DFT results

According to r²SCAN-D4/SMD//B3LYP-D4, the rupture of the Si–N linkage of Si(NH2)(OH)2–NHSiH3 (a molecular model of silicon nitride) on reaction with the F⁻ ion in water (3 further explicit waters, etchant at 1 mol/L, associative path) (remark: this method missed its lab check; in ωB97M-V/SMD it lies below a neighboring minimum, so is no barrier from that side) has a fourth transition-state free energy with respect to infinitely separated reactants (silicon–nitrogen bond cleavage, 25 °C) of 37.3 kJ mol⁻¹. According to CCSD(T)//PBE0-D3(BJ), the gas-phase reaction Al(CH3)ClF → Al(CH3)Cl + F (remark: not checked against measurements) has a ΔHr(T = 298 K) of 659.4 kJ mol⁻¹. According to r²SCAN+rVV10//rev-vdW-DF2, SiCl(ads) on Ni(111) (0.85 nm² cell) (remark: not checked against measurements) has a mean formation energy per adsorbate at 9.4 per nm², referenced to SiH4(g), HCl(g) and H2(g) of -2.09 eV and a mean formation energy per adsorbate at 10.6 per nm², referenced to SiH4(g), HCl(g) and H2(g) of -1.90 eV. According to PBE0-D3(BJ)//ωB97X-D3(BJ), the gas-phase ion-pair formation e⁻ + PhOMe → OPh⁻ + CH3⁺ + e⁻ (parent molecule: anisole) (remark: not checked against measurements) has a thermodynamic threshold (T = 0 K) of 10.47 eV. At the r²SCAN level, the nitrogen–hydrogen complex (N(O)–H(i)) in alpha-quartz SiO2 (charge 0, C1 symmetry, local vibrational mode: the 3rd highest of 3, an asymmetric Si-N-Si stretch, in a phonon gap) (remark: its lab check passed, but had no case like this) shows a harmonic frequency ω of 1012 cm⁻¹ and a harmonic wavenumber after ¹⁴N → ¹⁵N isotopic substitution at the defect N atom of 997 cm⁻¹. According to HSE06 ΔSCF on r²SCAN+rVV10 geometries, a Cl atom (bonded to Hf; accepting an H bond from N; one of 3 alike) of intact adsorbed HfCl4 on β-Si3N4(0001) termination carrying 6.0 NH2 + 6.0 NH per nm² (coverage 0.67 per nm²) (remark: not checked against measurements) has a Cl 2p3/2 binding energy shift relative to Cl bonded to Hf in gas-phase HfCl4 of -2.65 eV. According to transition-state theory with Eckart tunneling on PW6B95-D3(BJ)//ωB97X-D3(BJ), the gas-phase oxidative addition Ir(acac)(cod) + SiH4 → IrH(SiH3)(acac)(cod) (acac: acetylacetonate, cod: 1,5-cyclooctadiene) (remark: the same calculation in ωB97M-V missed its lab check on rates; may be far slower at low pressure) has a log10(k∞/cm³ molecule⁻¹ s⁻¹) at 100 °C of -18.0, a log10(k∞/cm³ molecule⁻¹ s⁻¹) at 200 °C of -17.1, a log10(k∞/cm³ molecule⁻¹ s⁻¹) at 300 °C of -16.5 and a log10(k∞/cm³ molecule⁻¹ s⁻¹) at 400 °C of -16.0. According to r²SCAN+rVV10, bis(ethylcyclopentadienyl)ruthenium adsorbed on a full inhibitor layer of aniline (bound by aniline → C6H6N* + ½ H2; 2.0 per nm²), less one molecule per cell, on clean Co(0001) (1.47 nm² cell) (remark: not checked against measurements) has a ΔE_ads for the molecularly adsorbed state (negative = stable) of -1.24 eV. At the r²SCAN+rVV10 level, a single W adatom on one layer of pseudomorphic Zn on Cu(100) (remark: this method missed its lab check on metal adatoms; functionals disagree on its spin; the added element's arrangement is assumed; one such structure, met by chance) shows an E_ads (free-atom reference) after it has entered or rearranged the surface of -5.646 eV. According to r²SCAN+rVV10//rev-vdW-DF2, Al(CH3CH(CH2)CH3)2Cl adsorbed on Al-terminated θ-CuAl2(001) (remark: the same calculation in rev-vdW-DF2 missed its lab check) has an E_ads (negative if bound) of -1.67 eV and a formation energy ΔEf with respect to solid aluminum and gaseous CH4, HCl and H2 of 2.94 eV. At the ωB97M-V//ωB97X-D3(BJ) level, gaseous MoOFCl⁻ (doublet, anion of: chlorofluorooxomolybdenum) shows a quartet-state electronic energy with respect to the doublet state of 0.37 eV. According to HSE, the molecular O2 interstitial defect in amorphous InGaO (In/Ga = 2/1) (remark: a learned potential made the glass; not checked against measurements, and a related check on crystals missed) has a standard deviation over sites beside voids of the effective correlation energy U of 0.52 eV. At the r²SCAN+rVV10 level, atomic H adsorbed on fluorinated MgO(111), with 13.1 bridging F per nm² (coverage 1.09 per nm²) shows a net charge of the adsorbed species by Bader partitioning of 0.01 e, an adsorption-induced vacuum level shift of 0.01 eV and an adsorbate magnetic moment, Hirshfeld spin analysis, magnitude of 0.93 μB. According to transition-state theory on ωB97M-V//r²SCAN+rVV10, the reaction Si-H* + Si(nPr)(OMe)3 → Si-OMe* + SiH(nPr)(OMe)2 (Si(nPr)(OMe)3 = trimethoxy(propyl)silane) on 2×1-reconstructed Si(100) with both atoms of each dimer terminated by one H apiece (1.18 nm² cell, gas at 10 Pa) (remark: r2SCAN+rVV10 missed its lab check on sticking probabilities) has a base-10 logarithm of the per-site net rate in s⁻¹ at 150 °C, assuming no competing reactions of -14.2, a base-10 logarithm of the per-site net rate in s⁻¹ at 250 °C, assuming no competing reactions of -12.3, a base-10 logarithm of the per-site net rate in s⁻¹ at 350 °C, assuming no competing reactions of -11.0 and a base-10 logarithm of the per-site net rate in s⁻¹ at 450 °C, assuming no competing reactions of -10.1. At the ωB97M-V//ωB97X-D3(BJ) level, gaseous RhCp(CO)(PH3) (name: carbonyl(cyclopentadienyl)(phosphine)rhodium) (remark: not checked against measurements) shows an IP_vert of 7.01 eV, an IE_ad of 6.66 eV, an EA_adiab of 0.18 eV and a negative-ion vertical detachment energy of 0.97 eV. According to GGA-PBEsol, TiO2 in the rutile structure ((111) film strained 50% of the way to the lattice of RuO2, space group C2/m) (remark: not checked against measurements) has a calculated bandgap energy of 1.88 eV. At the r²SCAN level, a Ga atom (bonded to 5 O; 3.61 Å from the defect) at an O vacancy holding two H (charge 0; as two H on metals; the missing O was bonded to 3 Zn; nearest metals Zn at 1.6 Å, Zn at 2.1 Å, Zn at 2.3 Å, Zn at 3.1 Å and In at 3.7 Å) in amorphous InGaZnO4 (cooled at 270 K/ps) (remark: such values missed their lab check; a learned potential made the glass) shows a nuclear quadrupole coupling constant C_Q of ⁷¹Ga of 14.8 MHz and an asymmetry parameter η of the electric field gradient tensor of 0.71. At the RPBE//PBE0-D3(BJ) level, the gas-phase reaction Ir(EtCp)(chd) → Ir(EtCp) + chd (chd: 1,3-cyclohexadiene) (remark: not checked against measurements) shows a ΔHr(T = 298 K) of 375.9 kJ mol⁻¹. At the RPBE//rev-vdW-DF2 level, the dissociation of adsorbed HCOO into adsorbed HCO and O on Mo(110) (remark: not checked against measurements) shows a ΔrE for separately adsorbed species of -1.43 eV. According to B2GP-PLYP-D3(BJ)//ωB97X-D3(BJ), the gas-phase dissociation InMe2(Me-amd) → InMe2 + Me-amd (Me-amd: N,N'-dimethylacetamidinato) (remark: not checked against measurements) has a bond strength (BDE, 0 K) of 3.78 eV. According to r²SCAN on r²SCAN+rVV10 geometries, an O atom (bonded to C, and to Hf of the surface) of intact adsorbed Mo(CO)6 on fluorinated (-111) face of monoclinic-phase HfO2 carrying 18.3 fluorine atoms per square nanometer (coverage 0.76 per nm²) (remark: the surface is metastable, as it has a lower form; a bond of the surface opens) has a Bader atomic charge q(O) in the electronic ground state of -1.22 e, a Bader charge on O in the core-hole state, including the charge of the hole of -0.75 e and an increase in the adsorbate's Bader electron population with the core hole (an overestimate of the charge transfer) of 0.08. At the ωB97M-V//ωB97X-D3(BJ) level, the gas-phase dissociative ionization e⁻ + ZnEt2(SMe2) → ZnEt2 + Me2S⁺ + 2 e⁻ (remark: not checked against measurements) shows a thermodynamic threshold (T = 0 K) of 8.86 eV. According to optB88-vdW//rev-vdW-DF2, B–N bond cleavage in adsorbed BN, leaving B* and N*, on RhAl(110) with mixed Al/Rh termination (remark: not checked against measurements) has a ΔrE for separately adsorbed species of 0.94 eV. According to ωB97M-V//ωB97X-D3(BJ), the dissociative attachment process e + OsOCl2 → Cl⁻ + OsOCl in the gas phase (remark: not checked against measurements; includes a large, rough spin-orbit shift) has a thermodynamic threshold (T = 0 K) of 0.13 eV. At the B2GP-PLYP-D3(BJ)//ωB97X-D3(BJ) level, CF3CO⁺ formation from gas-phase CF3CHO (e⁻ + CF3CHO → CF3CO⁺ + H + 2e⁻) (parent molecule: trifluoroacetaldehyde) (remark: this method's mean absolute error is over its lab check's limit) shows a thermodynamic threshold (T = 0 K) of 12.42 eV. At the ωB97M-V//ωB97X-D3(BJ) level, the gas-phase dissociative ionization e⁻ + IrCp(C2Me2) → IrCp⁺ + MeC≡CMe + 2 e⁻ (C2Me2: 2-butyne) (remark: not checked against measurements) shows a thermodynamic threshold (T = 0 K) of 10.62 eV. According to DD-PBE0 + transition-state theory with r²SCAN prefactors, missing oxygen atom in amorphous In-Zn oxide with an In-to-Zn atomic ratio of 1:3 (153-atom sample no. 4) (remark: a learned potential made the glass; not checked against measurements) has a log10 D_eff [cm²/s] (T = 100 °C, EF = CBM, trapping at q = 0) of -19.1, a log10 D_eff [cm²/s] (T = 200 °C, EF = CBM, trapping at q = 0) of -15.4, a log10 D_eff [cm²/s] (T = 300 °C, EF = CBM, trapping at q = 0) of -13.1 and a log10 D_eff [cm²/s] (T = 400 °C, EF = CBM, trapping at q = 0) of -11.6. At the r²SCAN on r²SCAN+rVV10 geometries level, a surface O atom (bonded to H and 2 Al, and to Zn of the adsorbate; donating 2 H bonds to O; level with the adsorbate-free surface's top heavy atom) beside intact adsorbed ZnMe2 on hydroxylated alpha-phase Al2O3 (0001) with 15.3 × 10¹⁴ bridging OH groups per cm² (coverage 0.73 per nm²) shows a Bader atomic charge q(O) in the electronic ground state of -1.50 e and a Bader charge on O in the core-hole state, including the charge of the hole of -0.93 e. At the scalar-relativistic r²SCAN level, the Zr + Mo system (two neutral atoms in free space) (lowest electronic state found, the interaction energy over the bare nuclei's repulsion) (remark: not checked against measurements; r2SCAN's free Zr atom has a configuration that isn't the lowest in CCSD(T)) shows a screening function at r = 1 Å of 0.00760, a screening function at r = 1.1 Å of 0.00503, a screening function at r = 1.2 Å of 0.00328, a screening function at r = 1.3 Å of 0.00208, a screening function at r = 1.4 Å of 0.00125 and a screening function at r = 1.5 Å of 0.000684. At the harmonic transition-state theory on RPBE//rev-vdW-DF2 level, the reaction cyclo[CH(SiCl3)CHCHCHCH]* → (Cp)* + SiCl3* on Si-terminated C54-TiSi2(111) (remark: a lower path, on which other bonds change too, may exist) shows a log10 of the probability of reaction per surface impingement from the gas at 300 °C of -22.9. At the ωB97M-V/SMD//B3LYP-D4 with no outer waters level, [LaF6]³⁻ dissolved in water (octahedral, singlet) shows an IAO net charge q(La) of 1.57 e and an average IAO charge per F ligand of -0.76 e. At the GGA-PBEsol level, polar orthorhombic (Pca2_1) Hf0.5Zr0.5O2, Ca on 3.12% of cation sites, compensating O vacancies on 1.56% of O sites, uncompensated O vacancies on 3.12% of O sites (stress-free, one quasi-random Zr16Hf15CaO61 cell, single domain, axis 1 the long one and 3 along the polarization as counted from fluorite) (remark: not checked against measurements) shows a second-order elastic constant C44 of 78 GPa, a second-order elastic constant C55 of 78 GPa and a second-order elastic constant C66 of 110 GPa.